Simulation summary

At the GGA-PBEsol level, Si occupying Co sites at the coincidence-lattice interface of B20-structured CoSi(001) against N-terminated TiN(111) (one antisite atom per 1.15 nm², matched at 6:15 surface cells, rotated by 0°, TiN strained by 1.5% and -2.4%) (remark: not checked against measurements; an idealized interface, with no sites tried inside the TiN; the interface was relaxed in a higher electronic state) shows a minimum segregation energy over all sites, relative to a substitutional site in bulk CoSi (negative if bound) of -2.63 eV. At the r²SCAN level, Si replacing Co at the coincidence-site interface joining the (001) face of B20 CoSi to the (110) face of body-centred cubic Ta (substituting on the most compressed Co site, one antisite atom per 1.15 nm², matched at 6:15 surface cells, rotated by 1°, Ta strained by 2.7% and -3.2%) (remark: not checked against measurements; an idealized interface, with no sites tried inside the Ta; r2SCAN probably overstates its magnetism; the host has moments that may be an artifact; the interface was relaxed in a higher electronic state) shows a segregation energy relative to a substitutional site in bulk CoSi (negative = favorable segregation) of -0.30 eV.